r2SCAN on r2SCAN+rVV10 geometries gives the adsorbed product of the step Ru(dmbd)(CO)3 → Ru(dmbd)(CO)2* + CO* (dmbd = 2,3-dimethylbutadiene) on bare Ru(0001) surface (adsorbate coverage of 0.99 per nm²) (remark: the product may have lower forms) a work function of the adsorbate-covered surface of 4.44 eV.

r2SCAN on r2SCAN+rVV10 geometries predicts that reacted PH3 (split into PH2 (on Ir) and H (on Ir)) on bare Ir(111) surface (adsorbate coverage of 0.98 per nm²) (remark: other products may be lower) has a work function of the adsorbate-covered surface of 4.99 eV.

r2SCAN on r2SCAN+rVV10 geometries predicts that intact adsorbed HfBr4 on bare TiN(100) surface (adsorbate coverage of 0.86 per nm²) has a work function of the adsorbate-covered surface of 3.74 eV.

r2SCAN on r2SCAN+rVV10 geometries gives reacted SOCl2 (split into S (on Mo), O (on Mo) and 2 × Cl (on Mo)) on bare Mo(110) (coverage 0.89 per nm²) (remark: other products may be lower) a work function of the adsorbate-covered surface of 4.63 eV.